DFT results

Pb2HfSnO6 (Pmm2), +0.8% uniaxial strain along [100] | PET-OMAD-S (machine-learned potential) | average volume per atom 13.9 Å3/atom
ordered PtGe0.5Si0.5 (Pmc2_1) | r2SCAN meta-GGA (remark: doubtful: it includes the strain energy of another functional's geometry) | formation energy from the elements -0.57 eV per atom
SrGa2H2 (P-3m1) | WC | DOS near EF (about ±0.2 eV) 0.051 states/eV per atom
WO3 (P4/nmm) | PET-MAD-S 1.6 (machine-learned potential) | lowest ω_opt(Γ) (< 0 if imaginary) -120.5 1/cm
PdAu4Cu3Sn4 (C2/m), +0.8% uniaxial strain along [010] | PET-OMAD-S (machine-learned potential) | average volume per atom 17.9 Å3/atom
ordered Ba0.5Sr0.5HfO3 (P4/mmm), pressure: 3 GPa | DFT (PBE) | unit cell dimension a 5.863 angstrom | length of lattice vector c 4.143 angstrom | D_calc 7.903 g cm⁻³ | average nearest-neighbour interatomic distance 2.242 angstrom | average nearest-neighbor distance at the 6-coordinate Hf site 2.073 angstrom
IrCo3 (Pmm2) | r2SCAN meta-GGA | DOS near EF (about ±0.2 eV) 0.799 states/eV per atom | Fermi-surface average of vF 3.439 10⁵ m/s | spin polarization near the Fermi level -38.62 % | highest spin magnetic moment among all atomic sites 2.042 μ_B
ordered Zr0.5Ti0.5N (R-3m), (0001) biaxial strain, ε = -3.6% | DFT (PBE) | perpendicular strain ε⊥ along the (0001) normal 2.986 %
Cu (Fm-3m) | LDA (VWN) | DOS near EF (about ±0.2 eV) 0.296 states/eV per atom | Fermi-surface average of vF 10.99 10⁵ m/s
Pb3ZrNb2O9 (Pm) | MACE-MPA-0 (machine-learned potential) | lowest ω_opt(Γ) (< 0 if imaginary) 23.84 1/cm
B2 VRu (Pm-3m) | r2SCAN meta-GGA | bulk modulus B0 274 GPa
AlP (aluminum phosphide) (R-3m), pressure: 12 GPa | MACE-MPA-0 (machine-learned potential) | average volume per atom 18.6 Å3/atom
Pb3ZrTi2O9 (P4/mmm) | DFT (PBEsol) | formation energy from the elements -2.43 eV per atom
ordered AlAs0.5P0.5 (P3m1), (10-10) biaxial strain, ε = +1.5% | SevenNet-0 (machine-learned potential) (remark: without LO-TO splitting) | highest phonon wavenumber at q = 0 (without LO–TO splitting) 370 1/cm
ordered CdS0.625Se0.375 (P3m1) | MACE-MPA-0 (machine-learned potential) | average volume per atom 27.7 Å3/atom
zinc aluminate spinel | DFT-LDA (remark: doubtful: it includes the strain energy of another functional's geometry) | formation energy from the elements -3.17 eV per atom; vs measured: formation enthalpy = -3.0665 eV/atom (cubic, 298 K)
Pb3Ti2SnO9 (P4mm) | HSE06 hybrid DFT | calculated electronic band gap 2.88 eV
Hf2SnO6 (I4/mmm), pressure: 4 GPa | DFT (PBEsol) | average volume per atom 10.5 Å3/atom
cubic PTO | GW (G0W0@LDA) | calculated electronic band gap 2.80 eV
Li2NbBiO6 (R3), -1.5% biaxial strain in the (0001) plane | DFT (PBEsol) | ΔE vs. the undeformed cell 4.501 meV/atom | average in-plane stress (σxx + σyy)/2 (tensile > 0) -3.713 GPa
Rb4V2O7 (C2/m) | r2SCAN meta-GGA | magnetization M 0.00 μB per atom
ZnTe (P6222) | PET-MAD-S 1.6+D3(BJ) (machine-learned potential) | bulk modulus B0 56 GPa; vs measured: ZnTe (F-43m): bulk modulus = 50.9 GPa
GaAl2Sb2As (Imm2) | PET-OMat-S (machine-learned potential) | bulk modulus B0 51 GPa
ordered BiBr1.5I1.5, free-standing 2D crystal, uniaxially strained in-plane by +4.8%, normal to a shortest lattice vector | DFT (PBE) | calculated direct gap Eg,dir 2.719 eV